Simulation summary

We ran r2SCAN meta-GGA on AmCu$_3$S$_3$ [P$\bar{3}$1m] and found that its resistivity times mean free path along worst axis is 37.7 ×10⁻¹⁶ Ω m² and its spin polarisation of current is 100 %.

When InLa$_5$Ni$_2$ [I4/mcm] is calculated with r2SCAN meta-GGA, the resistivity times mean free path along worst axis is 28.5 ×10⁻¹⁶ Ω m² and the spin polarisation of current is 3 %.

When Ba$_4$La$_3$SrTe$_8$ [R$\bar{3}$m] is calculated with r2SCAN+rVV10, the resistivity times mean free path along worst axis is 30.8 ×10⁻¹⁶ Ω m².

When La$_2$Mg$_2$Y$_3$ [Cmmm] is calculated with r2SCAN meta-GGA, the resistivity times mean free path along worst axis is 183 ×10⁻¹⁶ Ω m².

We ran r2SCAN meta-GGA on Au$_4$CuIn$_2$Sr [R$\bar{3}$m] and found that its resistivity times mean free path along worst axis is 36.6 ×10⁻¹⁶ Ω m².

We ran r2SCAN meta-GGA on ErZn$_2$ [Imma] and found that its resistivity times mean free path along worst axis is 19.2 ×10⁻¹⁶ Ω m².

When SeSnY$_2$ [I4$_1$/amd] is calculated with r2SCAN+rVV10, the resistivity times mean free path along worst axis is 63.0 ×10⁻¹⁶ Ω m².

When In$_3$PtY$_4$ [P4/mmm] is calculated with r2SCAN meta-GGA, the resistivity times mean free path along worst axis is 25.5 ×10⁻¹⁶ Ω m².

When Dy$_2$InPd$_2$ [P4/mbm] is calculated with r2SCAN meta-GGA, the resistivity times mean free path along worst axis is 21.8 ×10⁻¹⁶ Ω m².

We ran r2SCAN meta-GGA on Ni2CuGa2 [P4/mbm] and found that its resistivity times mean free path along worst axis is 14.5 ×10⁻¹⁶ Ω m².

We ran r2SCAN meta-GGA on Pd$_3$Pt$_2$Sb$_2$ [C2/m] and found that its resistivity times mean free path along worst axis is 20.5 ×10⁻¹⁶ Ω m².

When AsPZr [Pnma] is calculated with r2SCAN meta-GGA, the resistivity times mean free path along worst axis is 140 ×10⁻¹⁶ Ω m².

When AgCaCuGe$_2$ [I$\bar{4}$m2] is calculated with r2SCAN meta-GGA, the resistivity times mean free path along worst axis is 16.7 ×10⁻¹⁶ Ω m².

When Ag$_6$GaZn [P$\bar{1}$] is calculated with r2SCAN meta-GGA, the resistivity times mean free path along worst axis is 13.9 ×10⁻¹⁶ Ω m².

When Au$_2$Ba$_5$Pt$_2$ [Cmce] is calculated with r2SCAN meta-GGA, the resistivity times mean free path along worst axis is 74.7 ×10⁻¹⁶ Ω m².

When LaFeCo3B [P6/mmm] is calculated with r2SCAN meta-GGA, the resistivity times mean free path along worst axis is 21.9 ×10⁻¹⁶ Ω m² and the spin polarisation of current is 43 %.

We ran r2SCAN meta-GGA on Ag$_2$Si$_2$Sm [I4/mmm] and found that its resistivity times mean free path along worst axis is 21.7 ×10⁻¹⁶ Ω m².

We ran r2SCAN meta-GGA on BaCu$_6$Si$_2$ [P4/mmm] and found that its resistivity times mean free path along worst axis is 34.7 ×10⁻¹⁶ Ω m².

When AsGeNi$_6$ [P4/mmm] is calculated with r2SCAN meta-GGA, the resistivity times mean free path along worst axis is 21.3 ×10⁻¹⁶ Ω m².

When Ga$_9$In$_2$Sr$_3$ [Immm] is calculated with r2SCAN meta-GGA, the resistivity times mean free path along worst axis is 21.4 ×10⁻¹⁶ Ω m².

When Ag$_5$Ba$_2$Zn$_5$ [Amm2] is calculated with r2SCAN meta-GGA, the resistivity times mean free path along worst axis is 25.2 ×10⁻¹⁶ Ω m².

When Bi$_2$Pd$_3$Pt$_2$ [C2/m] is calculated with r2SCAN meta-GGA, the resistivity times mean free path along worst axis is 17.6 ×10⁻¹⁶ Ω m².

We ran r2SCAN meta-GGA on Al$_4$Cu$_{15}$Si [P4/mmm] and found that its resistivity times mean free path along worst axis is 9.99 ×10⁻¹⁶ Ω m².

When Pd2Au3In2 [C2/m] is calculated with r2SCAN meta-GGA, the resistivity times mean free path along worst axis is 13.4 ×10⁻¹⁶ Ω m².